According to GLLB-SC, Al3NAs2 in I-4m2, #119 (ε_[110] = +0.75%, uniaxial) has a calculated band gap of 1.19 eV.
At the vdW-DF-cx level, GaAl2P2Sb in I-4m2 (-3.6% uniaxial strain along [001], other dimensions held) shows a calculated band gap of 0.89 eV.